Calculated properties

amorphous InGaZnO4 (cooled at 3 K/ps), Ga atom (bonded to 4 O; 2.76 Å from the defect) at an O vacancy holding two H (charge 0; as two H on metals; the missing O was bonded to 1 In, 1 Ga and 1 Zn; nearest metals Zn at 2.1 Å, In at 2.1 Å, Zn at 2.7 Å, Ga at 3.0 Å and Ga at 3.1 Å)
functional: LAK on r²SCAN geometries
remark: such values missed their lab check; a learned potential made the glass
gallium-71 quadrupolar coupling C_Q: 28.5 MHz